First-principles data

compound  space group  system  theory  remark  result
alpha-quartz SiO<sub>2</sub>  No. 154  interstitial silicon (Si<sub>i</sub>), charge +3, spin 1/2, about C1 symmetry, nucleus: O with 2 Si at 1.60 to 1.62 Å, 3.28 Å from the atom with the most spin  DD-PBE0 on HSE06 geometries  this charge is never the stable one  isotropic hyperfine interaction with the oxygen-17 nucleus -6.73 MHz; anisotropic ¹⁷O hyperfine coupling constant b (A∥ = a + 2b) -2.04 MHz; electric quadrupole interaction constant eQV_zz/h of O-17 -5.31 MHz; integrated spin magnetization in the atom's Voronoi volume 0.017 electrons
m-HfO<sub>2</sub>  -  substitutional aluminum on the hafnium site (Al<sub>Hf</sub>), charge 0, spin 1/2, about C1 symmetry, nucleus: O with 1 Al at 2.10 Å and 2 Hf at 2.29 Å, with the most spin  r²SCAN on HSE06 geometries  a lower, rearranged state exists; in a test radical the isotropic part was over 25% off the all-electron value  isotropic hyperfine interaction with the oxygen-17 nucleus -95.0 MHz; anisotropic ¹⁷O hyperfine coupling constant b (A∥ = a + 2b) -116 MHz
α-Al2O3  R-3c  C on Al's site next to N on O's site, charge +1, spin 1/2, about C1 symmetry, nucleus: O with 1 C at 1.31 Å and 2 Al at 2.02 to 2.21 Å, 2.3 Å from the atom with the most spin  DD-PBE0 on HSE06 geometries  this charge is never the stable one  isotropic hyperfine interaction with the oxygen-17 nucleus -4.20 MHz; anisotropic ¹⁷O hyperfine coupling constant b (A∥ = a + 2b) -7.36 MHz; electric quadrupole interaction constant eQV_zz/h of O-17 -8.58 MHz; integrated spin magnetization in the atom's Voronoi volume 0.038 electrons
ordered Hf<sub>0.5</sub>Zr<sub>0.5</sub>O<sub>2</sub>  No. 7  substitutional gallium on the hafnium site (Ga<sub>Hf</sub>), polar orthorhombic phase, Hf and Zr in alternate (001) planes, charge +1, spin 1, about C1 symmetry, nucleus: O with 1 Hf at 2.02 Å, 1 Zr at 2.12 Å and 1 O at 2.26 Å, 2.86 Å from the atom with the most spin  r²SCAN on HSE06 geometries  a lower, rearranged state exists; in a test radical the isotropic part was over 25% off the all-electron value  isotropic hyperfine interaction with the oxygen-17 nucleus -36.6 MHz; anisotropic ¹⁷O hyperfine coupling constant b (A∥ = a + 2b) -44.1 MHz
InGaZnO<sub>4</sub>  No. 10  oxygen–hydrogen defect pair (O<sub>i</sub>–H<sub>i</sub>), Ga and Zn ordered in rows, charge 0, spin 1/2, about C1 symmetry, nucleus: O with 1 Ga at 1.84 Å and 2 Zn at 1.95 to 2.02 Å, 2.33 Å from the atom with the most spin  PBEsol on HSE06 geometries  this charge is never the stable one  isotropic hyperfine interaction with the oxygen-17 nucleus -46.5 MHz; anisotropic ¹⁷O hyperfine coupling constant b (A∥ = a + 2b) -33.9 MHz; electric quadrupole interaction constant eQV_zz/h of O-17 3.37 MHz; integrated spin magnetization in the atom's Voronoi volume 0.213 electrons